We ran DD-RSH-CAM on Ba2AsTaO6 in Fm-3m and found that its calculated minimum direct band gap is 3.924 eV. We ran hybrid DFT (HSE06) on magnesium yttrium tin oxide (MgY2SnO6) in R-3 and found that its calculated minimum direct band gap is 5.934 eV and its directionally averaged hole effective mass (harmonic mean) is 1.744 m_e. When SrAg2SiSSe3 in P1 is calculated with DD-RSH-CAM+SOC, the calculated minimum direct band gap is 1.982 eV. We ran DD-RSH-CAM+SOC on Pb2Zn2SeSTe2 in Pm (at the lattice parameters of Pb2Sn2SeSTe2) (remark: doubtful: a control may not isolate what it is meant to, or may not be quite as described) and found that its calculated minimum direct band gap is 1.034 eV. We ran DD-RSH-CAM on alpha-RbN3 and found that its calculated minimum direct band gap is 7.913 eV. We ran hybrid DFT (HSE06) on Rb2Li2SeTe in P4mm (at the lattice parameters of K2Li2SeTe) and found that its calculated minimum direct band gap is 3.433 eV. We ran DFT (PBEsol) on cubic Rb2GeF6 and found that its calculated minimum direct band gap is 6.148 eV. We ran M06-2X on LiBa4CuC2O10 in I-42m and found that its calculated minimum direct band gap is 6.589 eV. When SnSi9 in I-4 (on the lattice of GeSi9) is calculated with hybrid DFT (HSE06), the calculated minimum direct band gap is 1.751 eV. We ran DD-RSH-CAM on yttrium aluminum nitride (YAlN2) in P3m1 (+3% [1-100] uniaxial strain, lateral dimensions fixed) and found that its calculated minimum direct band gap is 3.574 eV. We ran TASK on cesium barium magnesium sulfide (Cs2BaMg2S4) in C2/m and found that its calculated minimum direct band gap is 4.550 eV. When LaYO3 in P-3m1 (+1% uniaxial strain along [0001]) is calculated with DD-r2SCANH, the calculated minimum direct band gap is 6.302 eV. When In2Ga2BAs5 in I-4m2 (+4.5% uniaxial strain parallel to [110]) is calculated with HISS, the calculated minimum direct band gap is 0.721 eV, the energy relative to the unstrained structure is 12.85 meV atom⁻¹ and the tension-positive uniaxial stress is 4.230 GPa. When Ba2NF in R-3m is calculated with mTASK, the calculated minimum direct band gap is 2.418 eV. We ran hybrid DFT (HSE06) on Sr2Ag2PAs in P-6m2 (under an applied pressure of 2 GPa) and found that its calculated minimum direct band gap is 0.711 eV. When Cd3Hg3Se5Te in P3m1 ((10-10) biaxial strain, ε = -0.5%) is calculated with HISS, the calculated minimum direct band gap is 0.316 eV, the energy relative to the unstrained structure is 0.435 meV atom⁻¹ and the average in-plane stress (tensile positive) is -0.463 GPa. When scandium indium aluminum nitride (Sc2InAlN4) in C2/m (-0.8% uniaxial strain parallel to [100]) is calculated with hybrid DFT (HSE06), the calculated minimum direct band gap is 3.000 eV. When ruthenium oxide (RuO4) in I-42m (under an applied pressure of 6 GPa) is calculated with r2SCAN+rVV10, the calculated minimum direct band gap is 2.209 eV. We ran hybrid DFT (HSE06) on magnesium cadmium zinc selenide (Mg2CdZnSe4) in Cm ((001) biaxial strain, ε = -1.6%) and found that its calculated minimum direct band gap is 2.594 eV. We ran r2SCAN+SOC on tin silicide (SnSi2) in I4_1/amd ((110) biaxial strain, ε = +0.8%) (remark: doubtful: the gap is so narrow that the bands may be crossed or inverted) and found that its calculated minimum direct band gap is 0.134 eV. We ran DD-RSH-CAM on barium cadmium hydride (Ba2CdH6) in Fm-3m and found that its calculated minimum direct band gap is 3.053 eV. When mercury zinc cadmium selenide (HgZnCdSe3) in Cc is calculated with TPSSh, the calculated minimum direct band gap is 0.952 eV. We ran GW (G₀W₀@HSE06) on lithium sodium tantalum sulfide (Li2NaTaS4) in P-42m ((001) biaxial strain, ε = +3%) and found that its calculated minimum direct band gap is 6.135 eV. When Cd4HgSeTe4 in I-4 (+1.2% uniaxial strain parallel to [110]) is calculated with r2SCAN0+SOC, the calculated minimum direct band gap is 1.765 eV, the energy relative to the unstrained structure is 0.532 meV atom⁻¹ and the tension-positive uniaxial stress is 0.432 GPa.